DFT results

Calculations on CoNi₇Si₂Ge₂ in Pm (+2% biaxial strain in (010), no Poisson relaxation) with GGA-PBEsol yield a DOS within ~0.4 eV of EF of 0.481 states/eV per atom, a strain-induced change in total energy of 11.12 meV per atom and a mean in-plane stress σ∥ (positive = tensile) of 7.725 GPa.

Calculations on In₃NAs₂ in P3m1 (at 2 GPa) with SCAN+rVV10 yield a DOS within ~0.4 eV of EF of 0.106 states/eV per atom.

With HSE, we obtain for HfCoSi in Pnma a DOS within ~0.4 eV of EF of 0.475 states/eV per atom.

Calculations on MnGa₂BiO₈ in Cmmm (fixed MnGa₂SbO₈ cell) with TM yield a DOS within ~0.4 eV of EF of 0.223 states/eV per atom, a spin polarization near the Fermi level of 78.59 % and a maximum local spin moment of 2.268 μB.

With HSE, we obtain for CoPdZrSi₂ in F222 (ordered I-4m2 structure) a DOS within ~0.4 eV of EF of 0.446 states/eV per atom.

Calculations on ZrTaSn₂Te₈ in P2/m with rev-vdW-DF2 yield a DOS within ~0.4 eV of EF of 0.535 states/eV per atom.

With vdW-DF3-opt1, we obtain for carbon ditelluride in Pbcn (at 2 GPa) a DOS within ~0.4 eV of EF of 0.416 states/eV per atom.

With r²SCAN, we obtain for Ti₄NbW₃Cu₄ in Pmm2 a DOS within ~0.4 eV of EF of 0.637 states/eV per atom and an energy per atom referenced to the I4mm atomic arrangement of 2.104 meV per atom.

With DFT-LDA, we obtain for Ir₆SnGe in I-42m a DOS within ~0.4 eV of EF of 0.720 states/eV per atom.

Calculations on W4Ta3ReSn4 in Amm2 with SG4 yield a DOS within ~0.4 eV of EF of 0.554 states/eV per atom.

Calculations on ZrTiN₂ in C2 (biaxially strained by -4.5% in the (010) plane) with r²SCAN yield a DOS within ~0.4 eV of EF of 0.358 states/eV per atom, a strain-induced change in total energy of 82.44 meV per atom and a mean in-plane stress σ∥ (positive = tensile) of -28.98 GPa.

With GGA-PBEsol, we obtain for Ta₂IrAl₃ in P6₃/mmc a DOS within ~0.4 eV of EF of 0.522 states/eV per atom.

Calculations on VPd₅Te in P4/mmm with r²SCAN yield a DOS within ~0.4 eV of EF of 0.715 states/eV per atom and a maximum local spin moment of 1.952 μB.

With DFT-LDA, we obtain for niobium ditelluride in P-6m2 a DOS within ~0.4 eV of EF of 0.793 states/eV per atom.

With MS0, we obtain for ZrTaNbWS8 in Cm a DOS within ~0.4 eV of EF of 0.478 states/eV per atom.

With TPSS, we obtain for Nb₈AlCo₃Mo₄ in Pm-3m a DOS within ~0.4 eV of EF of 0.746 states/eV per atom, a spin polarization near the Fermi level of 17.39 % and a maximum local spin moment of 1.045 μB.

With r2SCAN+rVV10, we obtain for CrS2 in C2/m (on the lattice of TiS2) a DOS within ~0.4 eV of EF of 0.610 states/eV per atom, a spin polarization near the Fermi level of 70.10 % and a maximum local spin moment of 2.715 μB.

With HISS+SOC, we obtain for PdPt3Si4 in P-1 (-3% uniaxial strain along [100]) a DOS within ~0.4 eV of EF of 0.195 states/eV per atom.

With GGA-PBEsol, we obtain for MnFeCo₃Ni₂Pd in C2/c a DOS within ~0.4 eV of EF of 1.192 states/eV per atom, a spin polarization near the Fermi level of -17.95 %, a largest normal-mode wavenumber at the simulation cell's Brillouin-zone center of 320.8 cm⁻¹, a maximum local spin moment of 2.964 μB and an energy per atom referenced to the P-1 atomic arrangement of 2.954 meV per atom.

With GGA-PBEsol, we obtain for Ti4CoNi3Ge4 in I-42m (on the lattice of Zr4CoNi3Ge4) a DOS within ~0.4 eV of EF of 0.774 states/eV per atom.

With OFR2, we obtain for RhFeBi₂O₈ in Cmmm a DOS within ~0.4 eV of EF of 0.439 states/eV per atom, a spin polarization near the Fermi level of -11.43 % and a maximum local spin moment of 3.763 μB.

With GGA-PBEsol, we obtain for Mg₄La₂AuAg in Amm2 (Amm2 site ordering, fraction of unlike pairs = 67%) a DOS within ~0.4 eV of EF of 0.645 states/eV per atom.

Calculations on Ca₃Cu₂O₄Cl₂ in I4/mmm with GGA-PBEsol yield a DOS within ~0.4 eV of EF of 0.147 states/eV per atom.

With r²SCAN, we obtain for Nb₁₅Ga in Pm-3m a DOS within ~0.4 eV of EF of 1.101 states/eV per atom.